Calculated properties

Li2TiCrSe4 in P2/m was studied in DFT-r2SCAN, where its mean separation ⟨d⟩ between lithium and its 6 closest neighbors equals 2.735 Å.